Simulation summary

[HSE] trigonal PtSc3Si2Zn3 in P31m, neutral interstitial Xe (Xe_i), supercell size: 27 atoms, reference: pure elements (remark: doubtful: it includes the strain energy of another functional's geometry): formation energy = 10.86 eV
[BEEF-vdW] rhombohedral BaRh2Zn in R3m, neutral Zn vacancy (V_Zn), supercell size: 32 atoms, reference: pure elements (remark: doubtful: it includes the strain energy of another functional's geometry): formation energy = 1.52 eV
[HSE06+D3(BJ)] Pt3TeS2Se3 in P3m1, neutral Pt vacancy (next to 3 Se and 3 Te), 36-atom cell, from the pure elements (remark: doubtful: it includes the strain energy of another functional's geometry): formation energy = 3.18 eV
[GGA-PBEsol] tetragonal Ba3Cu2Fe2O5Se2 in I4/mmm, neutral Se vacancy (V_Se), supercell size: 28 atoms, reference: pure elements (remark: not the ground state): formation energy = 2.78 eV